DFT results

Crystal & Space group & Theory & Remark & Result \\
\hline
TaTiGeSi3 & #5 & PET-OMat-S (machine-learned potential) & - & bulk modulus B0 152 GPa \\
Ga2MoWO8F2 & P-4m2 & DFT-r2SCAN & - & average volume per atom 13 Å^3/atom \\
Sn2Ge3Se6 & #5 & AM05 & doubtful: it includes the strain energy of another functional's geometry & mixing energy relative to Sn5Se6 and Ge5Se6 in the C2/m structure 6.636 meV/atom \\
AgCuZn2 & #123 & DFT-HSE06 & doubtful: it includes the strain energy of another functional's geometry & ΔEf -0.1 eV per atom \\